Simulation summary

HSE06 ΔSCF on r2SCAN geometries run on alpha-quartz silicon dioxide, N substitutional on O complexed with interstitial F (N_O–F_i), charge 0, atom: N with 1 F at 1.45 Å and 2 Si at 1.71 Å, part of the defect (remark: such values missed their lab check) finished: N 1s core-level binding energy shift relative to substitutional N on the O site in charge state -1 = 5.82 eV
HSE06 ΔSCF on r2SCAN geometries run on beta-Si3N4 in P63/m, C on N's site next to a vacancy of N, charge 0, on the N site with 3 Si at 1.73 Å and the N site with 3 Si at 1.73 to 1.74 Å, atom: N with 3 Si at 1.70 to 1.75 Å, 2.9 Å from the defect (remark: such values missed their lab check) finished: N 1s BE shift referenced to the same crystallographic site in the pristine host = 0.26 eV, N 1s core-level shift with respect to the site-averaged pristine bulk value = 0.36 eV
r2SCAN ΔSCF on r2SCAN+rVV10 geometries run on clean Si(100)-p(2×2) surface with asymmetric dimers, N atom (in C9H17HfN2; bonded to 2 C and Hf) of the adsorbed product of the step HfCp(NMe2)3 → Hf(C5H5)(NMe2)2* + NMe2*, θ = 0.85 nm⁻² (remark: not checked against measurements; the product may have lower forms) finished: shift in N 1s core-electron binding energy (CEBE) from N coordinated to 2 C and one Hf in an isolated HfCp(NMe2)3 molecule = 0.51 eV, N 1s XPS binding energy shift due to initial-state effects, relative to N attached to 2 C and Hf in HfCp(NMe2)3 precursor vapor = 2.06 eV, electronic relaxation component of the N 1s core-electron binding energy (CEBE) shift from N coordinated by 2 C and one Hf in gas-phase (C5H5)Hf[N(CH3)2]3 = -1.55 eV
HSE06 ΔSCF on r2SCAN+rVV10 geometries run on Al2O3(0001) (α phase, clean surface), N atom (bonded to 2 H and N, and to Al of the surface) of intact adsorbed N2H4, θ = 0.73 nm⁻² (remark: not checked against measurements) finished: N 1s BE shift (reference: N attached to N and 2 H in N2H4 vapor) = 1.23 eV